{"compound": "cubic Cu", "space_group": "Fm-3m", "system": "(111) cleavage with Sn replacing Cu atoms at the fracture plane, Sn coverage 9.04 atoms nm⁻² or 1 per 2 primitive 1×1 cells, no net cell charge, cleavage through a 2.06 Å interlayer gap", "method": "RPBE on rescaled r2SCAN geometries", "remark": "the same calculation in r2SCAN missed its lab check; the guests by themselves already part the crystal", "change in the relaxed work of separation per Sn atom (its segregation energy from the crystal to the new surface, negative if it embrittles) [eV]": -1.03, "relative change in the relaxed work of separation (from the pure crystal's) [%]": -63.8}